Calculated properties

MoVSe$_{2}$S$_{2}$ (P$\bar{6}$m2, No. 187)
functional: r2SCAN+rVV10
NN V–S separation: 2.38 Å
NN Mo–Se separation: 2.52 Å